With r²SCAN, we obtain for Ir-193 Moessbauer spectrometry of Y2IrAuAl4 [Amm2] an iridium quadrupole splitting Δ of 1.54 mm/s, an EFG tensor eigenvalue Vzz for Ir of 9.98 ×10²¹ V/m² and an asymmetry parameter η of the Ir EFG tensor of 0.02.
Calculations on Ir-193 Moessbauer spectrometry of LaIr4Ge2 [P42/mnm] with r²SCAN yield an iridium quadrupole splitting Δ of -1.54 mm/s, an EFG tensor eigenvalue Vzz for Ir of -9.95 ×10²¹ V/m² and an asymmetry parameter η of the Ir EFG tensor of 0.09.
Calculations on Au-197 Moessbauer spectrometry of Ta2MoAu [P4/mmm] with r²SCAN yield a gold quadrupole splitting Δ of -1.39 mm/s, an EFG tensor eigenvalue Vzz for Au of -13.1 ×10²¹ V/m² and an asymmetry parameter η of the Au EFG tensor of 0.00.
With r²SCAN, we obtain for Ir-193 Moessbauer spectrometry of Ca2IrSi [Amm2] an iridium quadrupole splitting Δ of -2.82 mm/s, an EFG tensor eigenvalue Vzz for Ir of -18.2 ×10²¹ V/m² and an asymmetry parameter η of the Ir EFG tensor of 0.07.
Calculations on Au-197 Moessbauer spectrometry of AuVTe4 [P2/m] with r2SCAN+rVV10 yield a gold quadrupole splitting Δ of 2.81 mm/s, an EFG tensor eigenvalue Vzz for Au of 26.1 ×10²¹ V/m² and an asymmetry parameter η of the Au EFG tensor of 0.33.
Calculations on the 197Au Mössbauer spectrum of CaCoAuP [P4/nmm] with r²SCAN yield a gold quadrupole splitting Δ of 4.49 mm/s, an EFG tensor eigenvalue Vzz for Au of 42.3 ×10²¹ V/m² and an asymmetry parameter η of the Au EFG tensor of 0.00.
Calculations on Au-197 Moessbauer spectrometry of Ag5Au2In [Pbam] with r²SCAN yield a gold quadrupole splitting Δ of -0.39 mm/s, an EFG tensor eigenvalue Vzz for Au of -3.68 ×10²¹ V/m² and an asymmetry parameter η of the Au EFG tensor of 0.02.
With r²SCAN, we obtain for Ir-193 Moessbauer spectrometry of Zr3Ir2PdZn2Al [Amm2] an iridium quadrupole splitting Δ of 5.78 mm/s, an EFG tensor eigenvalue Vzz for Ir of 37.3 ×10²¹ V/m² and an asymmetry parameter η of the Ir EFG tensor of 0.15.